At the r2SCAN+rVV10 level, SbSe4Y5 in Immm shows an elastic constant (C11) of 132 GPa, an elastic constant (C12) of 22.2 GPa, an elastic constant (C13) of 89.0 GPa, an elastic constant (C22) of 200 GPa, an elastic constant (C23) of 21.2 GPa and an elastic constant (C33) of 136 GPa.